Computed values

PET-OMat-S+D3(BJ) (machine-learned potential) gives orthorhombic In₃AlP₃Sb (Pmm2) (biaxially strained by +2% in the (100) plane) a strain energy Es of 7.668 meV per atom and an average in-plane stress (tensile positive) of 2.315 GPa. rSCAN predicts that rocksalt InN (Fm3̄m) ((110)-plane biaxial strain: -2.4%, cell clamped out of plane) has a strain energy Es of 22.22 meV per atom and an average in-plane stress (tensile positive) of -12.26 GPa. WC predicts that trigonal Al₂Tl₂SSe₃ (P3m1) (biaxially strained by -3% in the (0001) plane) has a strain energy Es of 16.05 meV per atom and an average in-plane stress (tensile positive) of -3.938 GPa. MS1 predicts that RbKLi2Se2 (P4mm) (-1.5% biaxial strain in the (110) plane) has a strain energy Es of 2.349 meV per atom and an average in-plane stress (tensile positive) of -0.917 GPa. r2SCAN+D3(BJ)-ATM+SOC predicts that Cu2ZnGeTe4 (I-4) (-1.5% biaxial strain in the (001) plane, other dimensions held) has a strain energy Es of 4.851 meV per atom and an average in-plane stress (tensile positive) of -1.999 GPa. DFT-PBEsol predicts that trigonal Te (P3₁21) (sheared by +1.5% between the [0001] and [11̄00] axes) (remark: doubtful: it relaxed to a cell whose proportions differ from the given one's by over 8%) has a strain energy Es of 1.049 meV per atom and a shear stress of 0.707 GPa. DFT-PBEsol predicts that InAl4P5 (Imm2) (+2.25% shear strain between [100] and [001]) has a strain energy Es of 1.871 meV per atom and a shear stress of 1.250 GPa. DFT-PBEsol gives sinoite (Si₂N₂O) ((010)-plane biaxial strain: -4.5%, cell clamped out of plane) a strain energy Es of 48.64 meV per atom and an average in-plane stress (tensile positive) of -14.79 GPa. PET-OMAD-S (machine-learned potential) predicts that Hf5TiS6 (P-62m) (+2% biaxial strain in the (0001) plane, other dimensions held) has a strain energy Es of 13.30 meV per atom and an average in-plane stress (tensile positive) of 6.228 GPa. DFT-r2SCAN predicts that monoclinic Rb₂AuCuSe₂ (C2/m) (uniaxially strained by +2% along [001]) has a strain energy Es of 1.557 meV per atom and a longitudinal stress in uniaxial tension (+) or compression (−) of 0.701 GPa. DFT-PBEsol gives InAl4As2Sb3 (Cm) (-1% uniaxial strain along [010]) a strain energy Es of 0.693 meV per atom and a longitudinal stress in uniaxial tension (+) or compression (−) of -0.816 GPa. DFT-r2SCAN gives trigonal Y₂CN₂O₂ (P3̄m1) (biaxially strained by +3% in the (0001) plane) a strain energy Es of 15.45 meV per atom and an average in-plane stress (tensile positive) of 5.871 GPa. PET-OMAD-S (machine-learned potential) gives TiNbVW (F-43m) (+1.5% biaxial strain in the (001) plane) a strain energy Es of 3.654 meV per atom and an average in-plane stress (tensile positive) of 2.560 GPa. BEEF-vdW gives tetragonal MgZn₂SSe₂ (I4̄m2) ((100)-plane biaxial strain: +3%, cell clamped out of plane) a strain energy Es of 15.51 meV per atom and an average in-plane stress (tensile positive) of 3.364 GPa. DFT-PBEsol predicts that Cs2NaIrCl6 (Fm-3m) (+1.6% uniaxial strain along [110], other dimensions held) has a strain energy Es of 0.804 meV per atom and a longitudinal stress in uniaxial tension (+) or compression (−) of 0.588 GPa. DFT-PBEsol gives AlSiP (P3m1) (-4.5% biaxial strain in the (0001) plane) a strain energy Es of 53.93 meV per atom and an average in-plane stress (tensile positive) of -9.859 GPa. optB88-vdW predicts that monoclinic Ba₂Bi₂O₂S₃ (C2/m) (biaxially strained by -0.75% in the (100) plane) has a strain energy Es of 0.690 meV per atom and an average in-plane stress (tensile positive) of -0.577 GPa. DFT-PBEsol predicts that tetragonal MgHfN₂ (I4₁/amd) (uniaxially strained by +1.2% along [100]) has a strain energy Es of 1.740 meV per atom and a longitudinal stress in uniaxial tension (+) or compression (−) of 4.316 GPa. DFT-PBEsol gives wurtzite ZnO (uniaxially strained by +1% along [11̄00]) a strain energy Es of 0.425 meV per atom and a longitudinal stress in uniaxial tension (+) or compression (−) of 1.166 GPa. MACE-MPA-0 (machine-learned potential) predicts that ScPtPdIn (F-43m) (-3.6% biaxial strain in the (111) plane) has a strain energy Es of 36.77 meV per atom and an average in-plane stress (tensile positive) of -9.436 GPa. SCAN+rVV10 predicts that hexagonal YSH (P6₃/mmc) (biaxially strained by -2% in the (112̄0) plane) has a strain energy Es of 9.668 meV per atom and an average in-plane stress (tensile positive) of -4.796 GPa. PET-MAD-S 1.6 (machine-learned potential) gives monoclinic KLa₂NbO₆ (C2/m) (biaxially strained by +2% in the (001) plane) a strain energy Es of 6.918 meV per atom and an average in-plane stress (tensile positive) of 3.403 GPa. spline MEAM (force field) gives α-Ti (P63/mmc) (+2% uniaxial strain along [0001], other dimensions held) a strain energy Es of 3.831 meV per atom and a longitudinal stress in uniaxial tension (+) or compression (−) of 3.424 GPa. optB88-vdW gives rutile MgF₂ (sheared by +4.5% between the [001] and [110] axes) a strain energy Es of 3.724 meV per atom and a shear stress of 2.389 GPa. PET-OMAD-S (machine-learned potential) gives Zn4SSe2Te (I-42m) (-3% uniaxial strain along [001]) a strain energy Es of 2.718 meV per atom and a longitudinal stress in uniaxial tension (+) or compression (−) of -1.230 GPa. DFT-PBEsol gives hexagonal CrSi₂ (biaxially strained by -1% in the (0001) plane) a strain energy Es of 3.456 meV per atom and an average in-plane stress (tensile positive) of -4.776 GPa. DFT-r2SCAN gives zincblende AlP ((111)-plane biaxial strain: +3%, cell clamped out of plane) a strain energy Es of 24.43 meV per atom and an average in-plane stress (tensile positive) of 5.956 GPa. DFT-PBEsol predicts that triclinic AgCuCdSnSeS₃ (P1) (biaxially strained by -1.5% in the (010) plane) has a strain energy Es of 2.405 meV per atom and an average in-plane stress (tensile positive) of -1.123 GPa. DFT (LDA) gives Zn4SSe3 (I-42m) (-1% uniaxial strain along [001]) a strain energy Es of 0.343 meV per atom and a longitudinal stress in uniaxial tension (+) or compression (−) of -0.508 GPa. r2SCAN+SOC predicts that tetragonal InGeGaTe₃ (I4mm) ((100)-plane biaxial strain: +2%, cell clamped out of plane) has a strain energy Es of 5.517 meV per atom and an average in-plane stress (tensile positive) of 1.511 GPa. Stillinger-Weber (force field) predicts that trigonal Cd₅HgSe₄Te₂ (P3m1) (uniaxially strained by +4.5% along [112̄0]) has a strain energy Es of 11.53 meV per atom and a longitudinal stress in uniaxial tension (+) or compression (−) of 2.749 GPa. MACE-MPA-0 (machine-learned potential) gives SrCaO2 (I41/amd) (-3% uniaxial strain along [110]) a strain energy Es of 7.312 meV per atom and a longitudinal stress in uniaxial tension (+) or compression (−) of -5.063 GPa.